Calculations on the reaction Ru(CH3)Cp(CO)2* → RuCp(CO)2* + CH3* on Ru(0001) precovered with 1.9 (Cp) per nm² (1.59 nm² cell) with harmonic transition-state theory on rev-vdW-DF2 (remark: this method missed its lab check on clean surfaces' barriers; may be too fast, as any rise to the separated fragments isn't counted) yield a log10 of the forward rate constant in s⁻¹ (200 °C) of 7.0, a log10 of the forward rate constant in s⁻¹ (300 °C) of 8.1, a log10 of the forward rate constant in s⁻¹ (400 °C) of 8.8 and a log10 of the reaction probability per collision from the gas (300 °C, if the layer doesn't block it) of 0.0.

With DFT-r2SCAN, we obtain for tetragonal (P42/nmc) ZrO2 with Al on 3.12% of the cation sites and V on 3.12% of the cation sites (stress-free, one quasi-random Zr30AlVO64 cell) (remark: not checked against measurements) a shortest edge of the pseudocubic cell of 5.082 Å, a middle edge of the pseudocubic cell of 5.082 Å and a longest edge of the pseudocubic cell of 5.232 Å.